First-principles data

rev-vdW-DF2 predicts that InGaSSe (R3m) (-1% biaxial strain in the (0001) plane) has a computed E_gap of 0.59 eV. HSE06 predicts that Ti2NbPt (#225) has a compression modulus of 188 GPa. LDA gives TaRhAuMn (#119) a N(E) within ~0.4 eV of E_F of 0.721 states/eV per atom and a largest on-site spin moment of 2.547 μB. r2SCAN gives Al7P3As4 (#160) a lowest ω_opt(Γ) (< 0 if imaginary) of 46.98 cm-1, a directionally averaged lattice thermal conductivity κ_L at room temperature of 51.24 W m-1 K-1, a κ_L perpendicular to c at room temperature of 61.86 W m-1 K-1, a κ_L along the c axis at room temperature of 30.00 W m-1 K-1 and an average κ_L at room temperature (isotopically pure) of 51.24 W m-1 K-1. rigid-ion Morse (force field) predicts that LiNbO3-type magnesium titanate (-1% uniaxial deformation along [0001]) has a strain energy of 0.858 meV per atom and a longitudinal stress in uniaxial tension (+) or compression (−) of -2.718 GPa. EAM (force field) gives TaCu (#129) (remark: doubtful: it relaxed to a cell whose proportions differ from the given one's by over 8%) a VRH shear modulus G of 30.30 GPa, an E_Hill of 83.36 GPa, a stiffness matrix element C11 of 116.9 GPa, a stiffness matrix element C12 of 111.1 GPa, a stiffness matrix element C13 of 101.9 GPa and a stiffness matrix element C33 of 145.8 GPa. r2SCAN predicts that BaIn2P2 (#194) has a computed E_gap of 0.51 eV. LDA predicts that ScInPbCl6 (#149) (in the ScInPbBr6 lattice) (remark: without LO-TO splitting) has a highest optical phonon frequency at Γ of 262 cm-1. r2SCAN gives CoAuCu (#156) (+2% equibiaxial strain in (11-20)) a net spin moment of 0.65 μB per atom. PBEsol gives PdZnF4 (#82) an electron effective mass m* of 4.16 mₑ. r2SCAN gives In3Ga2AlSb6 (P-4m2) a ρ of 5.367 g/cm^3, an average nearest-neighbor distance of 2.719 Å, an a-axis lattice constant of 4.494 Å, a lattice constant c of 19.02 Å and a mean distance d_avg of the 4 nearest atoms from the Sb site of 2.751 Å. optB88-vdW predicts that HfTi2CuAu2Al3 (#38) has an average volume per atom of 16.8 Å^3/atom. HSE12s gives NbTiGe (#139) a computed E_gap of 0.00 eV. PBEsol predicts that SrAgZnGa (#160) has a computed E_gap of 0.00 eV. r2SCAN predicts that K4Ga3BC4 (#44) has a formation energy from the elements of 0.39 eV atom⁻¹. r2SCAN gives TiNbWN3 (#8) a N(E) within ~0.2 eV of E_F of 0.070 states/eV per atom. rev-vdW-DF2 gives Ti2MoPd (#123) a N(E) within ~0.2 eV of E_F of 0.685 states/eV per atom and a ⟨v_F⟩ of 3.211 10⁵ m/s. PBEsol gives MgZnSe2 (P3m1) (at 1.5 GPa) an average volume per atom of 23.6 Å^3/atom. AM05+U gives RbMoSeO6 (#149) (uniaxially strained by +3% along [11-20], zero transverse strain) a computed E_gap of 0.00 eV. r2SCAN gives CaGaAlS4 (#63) a ρ of 2.760 g/cm^3, an average nearest-neighbor distance of 2.342 Å, an a-axis lattice constant of 7.548 Å, a b lattice parameter of 11.31 Å, a lattice constant c of 7.469 Å and a mean distance d_avg of the 4 nearest atoms from the Ga site of 2.293 Å. PBEsol+SOC gives CeCuOTe (#129) a N(E) within ~0.2 eV of E_F of 1.508 states/eV per atom, a largest on-site spin moment of 0.849 μB and a maximum absolute site-resolved orbital moment m_orb of 0.843 μB. WC predicts that CsNaO2Cl (#8) (remark: doubtful: it includes the strain energy of another functional's geometry) has a formation energy from the elements of -1.17 eV atom⁻¹. AM05 gives BaLaZn4 (#191) a N(E) within ~0.2 eV of E_F of 0.804 states/eV per atom. PBEsol+D3(BJ) gives Si3H12GaN (#160) an electron effective mass m* of 1.18 mₑ. HSE06+D3(BJ) gives HfSnS2Te2 (P3m1) (+2% uniaxial strain along [11-20]) a computed E_gap of 0.00 eV. r2SCAN predicts that ordered Sc3Pd2Al0.5In0.5 (#139) has a N(E) within ~0.4 eV of E_F of 0.628 states/eV per atom. r2SCAN predicts that Al3BP4 (Cm) has a compression modulus of 99 GPa. PBEsol predicts that cobalt(II) telluride (CoTe) (#194) has a N(E) within ~0.4 eV of E_F of 0.848 states/eV per atom. BEEF-vdW gives Hf2SnPtSe8 (#10) an average volume per atom of 27.7 Å^3/atom. r2SCAN gives ordered Hg0.2Zn0.8S0.2Se0.8 (#119) an electron effective mass m* of 0.11 mₑ. r2SCAN gives ZrNH (#216) (remark: without LO-TO splitting) a highest optical phonon frequency at Γ of 1156 cm-1. DD-r2SCANH predicts that AlGaSe5 (I-4) has a computed E_gap of 2.50 eV.